DFT results

We ran r2SCAN+rVV10 on the reaction SnH4(g) → SnH3* + H* (dissociative adsorption; SnH3 goes to the Si adatom and H to the Si rest atom) at an adatom and the nearest rest atom (bare Si and bare Si) on clean silicon (111) surface with a 2×2 array of adatoms (periodic surface cell, 1.54 nm²) (remark: other bonds change too; the product isn't quite the equation's) and found that its change in zero-point energy from the separated reactants to the product is 0.05 eV. When the reaction SiH2CH3* → SiH(CH3)* + H* (decomposition of an adsorbed fragment; the group's H moves to a surface Ge atom that is three or more bonds from its site, and its Si atom bonds to a surface Ge atom that is two bonds from its site) at the two atoms of one dimer (Ge-SiH2CH3 and Ge-H) on Ge-terminated Si(001)-(2×1), clean apart from the reaction site, with Ge as the top atomic layer (periodic surface cell, 2.36 nm²) is calculated with r2SCAN+rVV10 (remark: a state with two lone dangling bonds may have a lower, spin-polarized form), the change in the calculated reaction energy on including ZPE is -0.01 eV. When the etch step (*O)3Si(OH) + HF(g) + H2O(g) → (*O)2SiF(OH) + *OH + H2O(g) (HF breaking the Si-O back bond, with H2O as the proton's relay) on amorphous SiO2 with 1.4 free OH per nm² (at the Si that starts bonded to O at 1.62, O at 1.63, O at 1.65 and O at 1.66 Å, whose 1.66 Å bond breaks, 1.45 nm² cell) is calculated with r2SCAN+rVV10 (remark: one patch of a glass that a learned potential made; one site of one small amorphous model; other bonds change too; the surface is metastable, as it has a lower form), the ZPE(separated products) − ZPE(separated reactants) is 0.12 eV. When the etch step (*N)3Si(NH2) + H2O(g) → (*N)3Si(OH) + NH3(g) (H2O replacing NH2) on amorphous Si₃N₄ with NH₂ and NH surface densities of 4.3 and 4.3 nm⁻² (initial d(Si-N) = 1.72, 1.75, 1.77, 1.77 Å at the reacting Si, 1.72 Å bond broken, cell area 1.16 nm²) is calculated with r2SCAN+rVV10 (remark: its edge-sharing tetrahedra may be unusually reactive; one patch of a glass that a learned potential made; one site of one small amorphous model; the surface is metastable, as it has a lower form), the ZPE(separated products) − ZPE(separated reactants) is 0.03 eV.